Computed values

Within r²SCAN+rVV10, Mo incorporated on the Zn sublattice (Mo<sub>Zn</sub>) in tetragonal ordered Mg<sub>0.5</sub>Zn<sub>0.5</sub>Se in P-4m2, no. 115 (an ordered alloy) (remark: the spin is unsure) is found to have a Mo local moment for q = 0 (PAW sphere) of 3.12 μ_B and a Mo local moment for q = -1 (PAW sphere) of 3.61 μ_B.
Within r2SCAN, interstitial Mo (Mo<sub>i</sub>) in orthorhombic ordered Mg<sub>0.5</sub>Zn<sub>0.5</sub>O in Pmc2<sub>1</sub>, no. 26 (an ordered alloy) (remark: the spin is unsure; a lower state may be missing; the guest may have taken a host atom's site; this charge state isn't settled) is found to have a Mo local moment for q = +4 (PAW sphere) of 1.37 μ_B.